DFT results

| Formula | Space group | System | Theory | Remark | Result |
|---|---|---|---|---|---|
| Co8Ga | I4/mmm | substitutional Zn impurity at the Co site (ZnCo) (next to 11 Co and 1 Ga), 4.17% Zn substitution | DFT (PBEsol) | - | a 7.457 angstrom; lattice parameter c 3.478 angstrom; average of the 12 shortest interatomic distances from the doping site 2.494 angstrom; per-atom volume change ΔV/V0 0.826 % |
| Zr3MoC2N2 | Cm | (010) face, thickness t = 8.0 Å | TM | doubtful: it includes the strain energy of another functional's geometry | surface energy per unit area 2.93 J/m2 |
| TiMoC | - | (11-20) film, around 8 angstroms thick, outermost titanium swapped out for aluminum | DFT (PBEsol) | - | N(E) within ~0.2 eV of EF 0.822 states/eV per atom |
| VPd3Cu2 | - | (101) film, thickness ≈ 13 Å, indexed as {301} in the underlying tetragonal cell | HISS | - | N(E) within ~0.2 eV of EF 0.392 states/eV per atom |